Computed values

orthorhombic Sc5As2Se [Pnma] by r2SCAN meta-GGA -> N_3d(E_F) of Sc in states/(eV·Sc atom) 0.91, N_4s(E_F) of As in states/(eV·As atom) 0.005, N_4p(E_F) of As in states/(eV·As atom) 0.061, N_4p(E_F) of Se in states/(eV·Se atom) 0.042
tetragonal intermetallic MgHfCoRh [P4mm] by r2SCAN meta-GGA -> N_5d(E_F) of Hf in states/(eV·Hf atom) 0.34, N_3d(E_F) of Co in states/(eV·Co atom) 0.18, N_4d(E_F) of Rh in states/(eV·Rh atom) 0.32
trigonal TiMo2NiP4 (titanium molybdenum nickel phosphide) [P-3m1] by r2SCAN meta-GGA -> N_3d(E_F) of Ti in states/(eV·Ti atom) 1.30, N_4d(E_F) of Mo in states/(eV·Mo atom) 0.50, N_3d(E_F) of Ni in states/(eV·Ni atom) 0.27, N_3p(E_F) of P in states/(eV·P atom) 0.11
tetragonal Mo5CrSi2 (molybdenum chromium silicide) [P-4m2] by r2SCAN meta-GGA -> N_4d(E_F) of Mo in states/(eV·Mo atom) 0.50, N_3d(E_F) of Cr in states/(eV·Cr atom) 0.84, N_3p(E_F) of Si in states/(eV·Si atom) 0.12
tetragonal intermetallic Zn8Al [I4/mmm] by r2SCAN meta-GGA -> N_3d(E_F) of Zn in states/(eV·Zn atom) 0.006, N_3p(E_F) of Al in states/(eV·Al atom) 0.28
rhombohedral Sc2SbTe [R-3m] by r2SCAN+rVV10 -> N_3d(E_F) of Sc in states/(eV·Sc atom) 0.90, N_5s(E_F) of Sb in states/(eV·Sb atom) 0.005, N_5p(E_F) of Sb in states/(eV·Sb atom) 0.066, N_5s(E_F) of Te in states/(eV·Te atom) 0.004, N_5p(E_F) of Te in states/(eV·Te atom) 0.071
monoclinic intermetallic Y4CuIn [C2/c] by r2SCAN meta-GGA -> N_4d(E_F) of Y in states/(eV·Y atom) 0.86, N_3d(E_F) of Cu in states/(eV·Cu atom) 0.089, N_5s(E_F) of In in states/(eV·In atom) 0.026, N_5p(E_F) of In in states/(eV·In atom) 0.38
hexagonal intermetallic Sc2ZnAl3 [P6_3/mmc] by r2SCAN meta-GGA -> N_3d(E_F) of Sc in states/(eV·Sc atom) 1.26, N_3d(E_F) of Zn in states/(eV·Zn atom) 0.024, N_3p(E_F) of Al in states/(eV·Al atom) 0.26
orthorhombic intermetallic BaPtZn3 [Cmcm] by r2SCAN meta-GGA -> N_5d(E_F) of Ba in states/(eV·Ba atom) 0.74, N_5d(E_F) of Pt in states/(eV·Pt atom) 0.23, N_3d(E_F) of Zn in states/(eV·Zn atom) 0.007
Ca3Cu2Sn2P4 [P-3m1] by r2SCAN+rVV10 -> N_3d(E_F) of Ca in states/(eV·Ca atom) 0.027, N_3d(E_F) of Cu in states/(eV·Cu atom) 0.020, N_5s(E_F) of Sn in states/(eV·Sn atom) 0.008, N_5p(E_F) of Sn in states/(eV·Sn atom) 0.054, N_3p(E_F) of P in states/(eV·P atom) 0.036
tetragonal intermetallic ReRh2Pt2 [I4/mmm] by r2SCAN meta-GGA -> N_5d(E_F) of Re in states/(eV·Re atom) 0.70, N_4d(E_F) of Rh in states/(eV·Rh atom) 0.89, N_5d(E_F) of Pt in states/(eV·Pt atom) 0.96
monoclinic intermetallic La3Rh2Ga3 [C2/m] by r2SCAN meta-GGA -> N_5d(E_F) of La in states/(eV·La atom) 0.46, N_4f(E_F) of La in states/(eV·La atom) 0.085, N_4d(E_F) of Rh in states/(eV·Rh atom) 0.23, N_4s(E_F) of Ga in states/(eV·Ga atom) 0.027, N_4p(E_F) of Ga in states/(eV·Ga atom) 0.43